[r²SCAN+rVV10] CsF6HfNa in Pnma, No. 62: lowest Γ-point optical vibrational wavenumber = 25 1/cm, top of the phonon spectrum at Γ with the LO–TO correction applied = 598 1/cm
[r²SCAN+rVV10] FInO3Te in P2_1/c, No. 14: lowest Γ-point optical vibrational wavenumber = 49 1/cm, top of the phonon spectrum at Γ with the LO–TO correction applied = 734 1/cm, smallest eigenvalue of the total (electronic + ionic) static dielectric tensor = 6.48
[r²SCAN+rVV10] anti-Ruddlesden-Popper Sr4Sb2O in I4/mmm: lowest Γ-point optical vibrational wavenumber = 10 1/cm, top of the phonon spectrum at Γ with the LO–TO correction applied = 348 1/cm, average frequency ω_avg of the polar lattice vibrations = 10 1/cm
[r²SCAN+rVV10] cubic perovskite F3KMg: lowest Γ-point optical vibrational wavenumber = 165 1/cm, top of the phonon spectrum at Γ with the LO–TO correction applied = 580 1/cm
[r²SCAN] B3KNa2O6 in Cc, No. 9: lowest Γ-point optical vibrational wavenumber = 72 1/cm
[r²SCAN+rVV10] LiSe2Tl in I-4m2, No. 119: lowest Γ-point optical vibrational wavenumber = 12 1/cm, top of the phonon spectrum at Γ with the LO–TO correction applied = 346 1/cm
[r²SCAN+rVV10] AgTe2Y in P-42_1m, No. 113: lowest Γ-point optical vibrational wavenumber = 40 1/cm, top of the phonon spectrum at Γ with the LO–TO correction applied = 197 1/cm, average frequency ω_avg of the polar lattice vibrations = 103 1/cm
[r²SCAN+rVV10] AuKTe2 in P4/mbm, No. 127: lowest Γ-point optical vibrational wavenumber = 19 1/cm, top of the phonon spectrum at Γ with the LO–TO correction applied = 189 1/cm
[r²SCAN+rVV10] BrCdI in Pmmn, No. 59: lowest Γ-point optical vibrational wavenumber = 32 1/cm, top of the phonon spectrum at Γ with the LO–TO correction applied = 164 1/cm, smallest eigenvalue of the total (electronic + ionic) static dielectric tensor = 5.82
[r²SCAN+rVV10] BrNdO in P4/nmm, No. 129: lowest Γ-point optical vibrational wavenumber = 93 1/cm, top of the phonon spectrum at Γ with the LO–TO correction applied = 550 1/cm, smallest eigenvalue of the total (electronic + ionic) static dielectric tensor = 10.16
[r²SCAN+rVV10] ClIPb in Pnma, No. 62: lowest Γ-point optical vibrational wavenumber = 14 1/cm, top of the phonon spectrum at Γ with the LO–TO correction applied = 205 1/cm, average frequency ω_avg of the polar lattice vibrations = 36 1/cm
[r²SCAN] ZrTc2 in Fd-3m: lowest Γ-point optical vibrational wavenumber = 133 1/cm, maximum zone-center phonon frequency without the nonanalytic correction = 293 1/cm
[r²SCAN+rVV10] Cl2LiY in P6_3/mmc, No. 194: lowest Γ-point optical vibrational wavenumber = 55 1/cm, top of the phonon spectrum at Γ with the LO–TO correction applied = 389 1/cm
[r²SCAN+rVV10] RbAsS2 in C2/c: lowest Γ-point optical vibrational wavenumber = -26 1/cm, top of the phonon spectrum at Γ with the LO–TO correction applied = 387 1/cm
[r²SCAN+D4] ClNbO4 in P2_1, No. 4: lowest Γ-point optical vibrational wavenumber = 56 1/cm, top of the phonon spectrum at Γ with the LO–TO correction applied = 935 1/cm, total hyperbolic bandwidth = 671 1/cm, lowest polar transverse optical phonon frequency ωTO = 56 1/cm
[r²SCAN+rVV10] BKMgO3 in C2/m, No. 12: lowest Γ-point optical vibrational wavenumber = 79 1/cm, top of the phonon spectrum at Γ with the LO–TO correction applied = 1388 1/cm
[r²SCAN+rVV10] ordered Ba0.5Sr0.5ThN2 in P6_3/mmc, No. 194: lowest Γ-point optical vibrational wavenumber = 27 1/cm, top of the phonon spectrum at Γ with the LO–TO correction applied = 509 1/cm, average frequency ω_avg of the polar lattice vibrations = 173 1/cm
[r²SCAN+rVV10] NaGaI2 in Cmcm: lowest Γ-point optical vibrational wavenumber = -11 1/cm, top of the phonon spectrum at Γ with the LO–TO correction applied = 188 1/cm
[r²SCAN+rVV10] NaO8S2Sc in R3, No. 146: lowest Γ-point optical vibrational wavenumber = 34 1/cm, top of the phonon spectrum at Γ with the LO–TO correction applied = 1354 1/cm
[r²SCAN+rVV10] Cs2O3Te in P321, No. 150: lowest Γ-point optical vibrational wavenumber = 48 1/cm, top of the phonon spectrum at Γ with the LO–TO correction applied = 768 1/cm
[r²SCAN+rVV10] Be2F8K2Sr in R-3m, No. 166: lowest Γ-point optical vibrational wavenumber = -63 1/cm, top of the phonon spectrum at Γ with the LO–TO correction applied = 917 1/cm
[r²SCAN+rVV10] ordered Zr0.5Ti0.5S3 in Pm, No. 6: lowest Γ-point optical vibrational wavenumber = 66 1/cm, top of the phonon spectrum at Γ with the LO–TO correction applied = 575 1/cm
[r²SCAN] CaH2Pt in P4/mmm, No. 123: lowest Γ-point optical vibrational wavenumber = 148 1/cm, maximum zone-center phonon frequency without the nonanalytic correction = 1120 1/cm
[r²SCAN+rVV10] Br2Sn2Te in P-3m1, No. 164: lowest Γ-point optical vibrational wavenumber = 27 1/cm, top of the phonon spectrum at Γ with the LO–TO correction applied = 153 1/cm, average frequency ω_avg of the polar lattice vibrations = 27 1/cm